Calculations on orthorhombic IrPTe (Pmn2_1, No. 31) with SOGGA yield an E_f of -0.5 eV atom⁻¹.

With r2SCAN+D3(BJ), we obtain for a 2D sheet of monoclinic Sn3S3Se2Te (Cm, No. 8) (1 layer thick) (remark: doubtful) an electron affinity of 5.5 eV.

With HSE06, we obtain for neutral tin on the selenium site in a sheet of SnInSe3 (30-atom host supercell) a calculated maximum gap around the Fermi energy of 1.252 eV and a calculated occupied-unoccupied gap of 1.252 eV.

Calculations on Cd substituting for Ti in TiSi2 (P3212) (1 in 9) with PET-MAD-S 1.6 (machine-learned potential) yield a substitution energy of 4.0 eV.

With HSE06, we obtain for a (11-20) slab of rhombohedral Li4NaNBr2 (R-3m, No. 166) (9.5 Å slab) a calculated energy gap of 2.1 eV.

With MS-PBEl, we obtain for delafossite PdRhO2 an average DOS within approximately ±0.2 eV of the Fermi level of 0.130 states/eV per atom.

Calculations on a neutral Sc vacancy (site 2 of 3) in Sc5ZrSb6 (C2/m) (48-atom cell, from the pure elements) with PBEsol yield an E_f of 3.0 eV.

With PBEsol, we obtain for a neutral Ru-on-Ti antisite in Ti2RuB2 (P4/mbm) (30-atom cell) an average DOS within approximately ±0.4 eV of the Fermi level of 0.419 states/eV per atom.

Calculations on Ga substituting for Sb (site 3 of 3) in La2Ir3AgSb4 (C222) (1 in 12) with PET-MAD-S 1.6 (machine-learned potential) yield a substitution energy of 0.0 eV.

Calculations on a (001) slab of tetragonal tin monosulfide (P4/nmm, No. 129) (23.0 Å slab) with PBEsol yield a mean distance to the closest neighbouring atom of 2.615 angstrom, a slab thickness between the outermost nuclei of 20.59 angstrom and a separation of the closest pair of atoms of 2.593 angstrom.

Calculations on a (111) slab of cubic Ni2As (Fm-3m, No. 225) (12.5 Å slab) with PBEsol yield a surface formation energy of 1.0 J m⁻².

Calculations on a slab model of the (110) surface of Pd5Sc4Ca (with a thickness of about 9 Å, orientation given in the ordered crystal's own axes) with mBEEF yield a work function Φ of 3.5 eV.

Calculations on a palladium atom occupying a magnesium lattice site in geikielite (magnesium titanate) (site fraction 1/8) with r2SCAN+D3(BJ) yield a net μ_spin per cell of 2 μ_B and a maximum local spin moment of 1.278 μ_B.

Calculations on a neutral B interstitial in Y5Co2Cu (Fmmm) (32-atom cell) with HSE03 yield an average DOS within approximately ±0.4 eV of the Fermi level of 0.784 states/eV per atom.

Calculations on a (010) slab of monoclinic In2HgCu2S5 (Cm, No. 8) (7.9 Å slab) with HSE06 (remark: doubtful: it includes the strain energy of another functional's geometry) yield a surface formation energy of 0.4 J m⁻².

With rev-vdW-DF2, we obtain for a 2D sheet of rhombohedral NbS2H (R3m, No. 160) (1 layer thick) an electron affinity of 4.5 eV.